| Compound | Space group | Theory | Remark | Result |
|---|---|---|---|---|
| RuP3 | P-1 | optB88-vdW//rev-vdW-DF2 | not checked against measurements | harmonic enthalpy of formation at 298 K (from solid Ru and black phosphorus) -0.512 eV/atom |
| NiAs-type vanadium monophosphide | - | optB88-vdW//rev-vdW-DF2 | not checked against measurements | harmonic enthalpy of formation at 298 K (from solid V and black phosphorus) -0.809 eV/atom |
| C40 NbSi2 | P6422 | r²SCAN+rVV10//rev-vdW-DF2 | - | harmonic enthalpy of formation at 298 K -0.562 eV/atom |
| Nb5P3 | Pnma | r²SCAN+rVV10//rev-vdW-DF2 | not checked against measurements | harmonic enthalpy of formation at 298 K (from solid Nb and black phosphorus) -1.003 eV/atom |
| TiF4 | Pnma | optB88-vdW//rev-vdW-DF2 | not checked against measurements; has imaginary modes | harmonic enthalpy of formation at 298 K (from solid Ti and F2 gas at 1 bar) -3.504 eV/atom |
| tetragonal dimolybdenum nitride | - | rev-vdW-DF2 | not checked against measurements; has imaginary modes | harmonic enthalpy of formation at 298 K (from solid Mo and N2 gas at 1 bar) -0.381 eV/atom |
| V4Al23 | P6_3/mmc | RPBE//rev-vdW-DF2 | - | harmonic enthalpy of formation at 298 K -0.164 eV/atom |
| ε-tantalum(III) nitride | P-62m | RPBE//rev-vdW-DF2 | not checked against measurements | harmonic enthalpy of formation at 298 K (from solid Ta and N2 gas at 1 bar) -0.980 eV/atom |
| γ′-trinickel aluminide | - | r²SCAN+rVV10//rev-vdW-DF2 | - | harmonic enthalpy of formation at 298 K -0.418 eV/atom |
| β-RuP4 | P-1 | rev-vdW-DF2 | not checked against measurements | harmonic enthalpy of formation at 298 K (from solid Ru and black phosphorus) -0.464 eV/atom |
| rhombohedral trinickel carbide | - | RPBE//rev-vdW-DF2 | not checked against measurements | harmonic enthalpy of formation at 298 K 0.052 eV/atom |
| molybdenum(IV) bromide (MoBr4) | C2/m | rev-vdW-DF2 | not checked against measurements; open d shells are described poorly without a U | harmonic enthalpy of formation at 298 K (from solid Mo and Br2 gas at 1 bar) -0.762 eV/atom |